When an O atom (bonded to O and Si of the surface) of adsorbed atomic O on amorphous SiO₂ bearing 4.1 OH groups per square nanometer (adsorbate coverage of 0.69 per nm²) is calculated with r2SCAN on r2SCAN+rVV10 geometries (remark: one small patch, and a learned potential made the glass; the surface is metastable, as it has a lower form; a bond of the surface opens; less sure, as electrons probably drifted into a level that the hole pulls down), the final-state Bader charge of O, including the core-hole charge is -0.46 e and the Bader electrons gained by the adsorbate upon core-hole creation (overestimates the charge transfer) is 0.65.

When an O atom (bonded to 1 In, 1 Ga and 1 Zn; 2.89 Å from the defect) at an O vacancy (charge +2; the missing O was bonded to 2 In and 2 Zn; nearest metals Zn at 2.2 Å, In at 2.3 Å, In at 2.4 Å, Zn at 2.5 Å and Zn at 3.4 Å) in amorphous InGaZnO4 is calculated with HSE06 on r2SCAN geometries (remark: such values missed their lab check; a learned potential made the glass; the sign means little, as η is near 1), the ¹⁷O quadrupole coupling constant (C_Q) is 4.29 MHz.

We ran binary-encounter-Bethe (BEB) theory on Hartree-Fock orbitals with an ωB97M-V threshold on gaseous Nb(OMe) (name: methoxoniobium) (remark: not checked against measurements; Hartree-Fock's electronic state may differ from DFT's) and found that its k_ion (Maxwellian electrons, kBT = 2 eV) is 1.5e-15 m³/s, its k_ion (Maxwellian electrons, kBT = 3 eV) is 6.7e-15 m³/s, its k_ion (Maxwellian electrons, kBT = 5 eV) is 2.7e-14 m³/s and its k_ion (Maxwellian electrons, kBT = 10 eV) is 9.6e-14 m³/s.

When the etch step (*Si)SiCl3 + Cl(g) → *Si• + SiCl4(g) (Cl• breaking the last Si-Si back bond; once the site has reacted with 2 Cl2) on mono-Cl-terminated Si(100)-(2×1) (one Cl bonded to each dimer atom) (1.18 nm² surface cell) is calculated with r2SCAN+rVV10 (remark: not checked against measurements; includes the strain of a crowded layer; its electronic state is in doubt; without the halogen atom's spin-orbit coupling), the reaction energy with products still adsorbed, relative to the separated reactants is -4.81 eV.

When the gas-phase dissociative ionization e⁻ + IrCp(CO)2 → IrCp(CO)⁺ + CO + 2 e⁻ is calculated with ωB97M-V//ωB97X-D3(BJ) (remark: not checked against measurements; far from the other functionals), the 0 K thermochemical threshold energy is 9.69 eV.

When aqueous Si-Ge scission with NH₃ as the etching species (SiH₂(GeH₃)-GeH₃ cluster for SiGe) (direct mechanism with no adduct intermediate, 3 additional explicit waters, etchant concentration 1 mol/L) is calculated with ωB97M-V/SMD//B3LYP-D4 (remark: this method missed its lab check; no saddle was found, so a constrained structure stands in for it), the electronic energy of the first transition state relative to the separated reactants (Si-N forms and Si-Ge breaks) is 65.3 kJ/mol.

We ran r2SCAN meta-GGA on hydrogen interstitial (H_i) in a-In-Ga-Zn-O with In:Ga:Zn = 2:1:2 (simulation cell of 161 atoms, sample ID 6, Fermi level at the conduction band bottom, energies vs. ½H₂) (remark: a learned potential made the glass; the activation energy is too high, to judge by measurements) and found that its E_f + Em (lowest formation energy, long-range migration barrier), q = +1 is 0.04 eV.

When the bound He–vacancy pair, with the vacancy on the Ni site, in Ni1 Si1 (space group Pnma) (He coordination: 6 Si + 4 Ni) is calculated with RPBE on rescaled r2SCAN geometries (remark: not checked against measurements), the Eb of interstitial He to the vacancy (no ZPE, Eb > 0 for attraction) is 1.64 eV and the He–vacancy binding energy (relative to interstitial He, positive for attraction, with r2SCAN ZPE correction) is 1.67 eV.